ordered MoS₀.₅SeTe₀.₅ (P3m1, trigonal) was studied in LDA, where its DOS near EF (about ±0.2 eV) equals 0.366 states/eV per atom.
Within PBEsol, La₂CuNi₂ (Immm, orthorhombic) is found to have a DOS near EF (about ±0.2 eV) of 0.806 states/eV per atom, a Hill shear modulus of 19.60 GPa, a Young's modulus (Voigt–Reuss–Hill average) of 54.60 GPa, an orientationally averaged unscreened plasma frequency of 3.827 eV, a direction-averaged resistivity scaling figure of merit (ρ0λ) of 12.57 10⁻¹⁶ Ω m² and an isotropic Poisson ratio (VRH) of 0.393.